Calculated properties

When adsorbed H2O on Ir(111) with preadsorbed CO at 7.8 per nm² (slab area 1.03 × 10⁻¹⁴ cm² per cell) is calculated with optB88-vdW//rev-vdW-DF2 (remark: the same calculation in rev-vdW-DF2 missed its lab check on clean surfaces; it binds differently on the clean surface), the change in adsorption energy relative to the clean surface (positive = weaker binding) is 0.20 eV.

We ran optB88-vdW//rev-vdW-DF2 on atomic N adsorbed on Ru(0001) precovered with 1.9 chd per nm² (1.59 nm² cell, chd: 1,3-cyclohexadiene) (remark: the same calculation in rev-vdW-DF2 missed its lab check on clean surfaces; the clean surface's cell may differ in width) and found that its change in adsorption energy relative to the clean surface (positive = weaker binding) is 0.03 eV.

We ran r2SCAN+rVV10//rev-vdW-DF2 on SiH3SiHSiH3 adsorbed on Si-terminated CoSi2(111) precovered with 2.7 Me-amd per nm² (1.49 nm² cell, Me-amd: N,N'-dimethylacetamidinate) (remark: the same calculation in rev-vdW-DF2 missed its lab check on clean surfaces; a bond is so stretched that an adsorbate may be little more than its pieces; an adsorbed state may be short-lived; the layer has a lower arrangement that the search missed; the clean surface was searched harder than the layer; the clean surface's cell may differ in width) and found that its change in adsorption energy relative to the clean surface (positive = weaker binding) is 1.23 eV.

When atomic H adsorbed on Al-terminated RuAl(100) precovered with 11.2 H per nm² (1.61 nm² cell) is calculated with r2SCAN+rVV10//rev-vdW-DF2 (remark: the same calculation in rev-vdW-DF2 missed its lab check on clean surfaces; the clean surface's cell may differ in width), the change in adsorption energy relative to the clean surface (positive = weaker binding) is -0.05 eV.